* WBa<sub>3</sub>O<sub>6</sub> (Fm-3m), negative charge carriers (e⁻): r2SCAN+SOC thermoelectric power at 600 K and a carrier density of 1e+18 cm⁻³ -657 μV/K, thermoelectric power at 600 K and a carrier density of 1e+19 cm⁻³ -459 μV/K, thermoelectric power at 600 K and a carrier density of 1e+20 cm⁻³ -265 μV/K, thermoelectric power at 600 K and a carrier density of 1e+21 cm⁻³ -102 μV/K
* AlBaSi<sub>5</sub>O<sub>2</sub>N<sub>7</sub> (P1), 600 K: r²SCAN median phonon MFP for thermal transport 4.0 nm, κ-weighted median phonon speed 3.0 km/s, thermal-conductivity-weighted median phonon lifetime 1.4 ps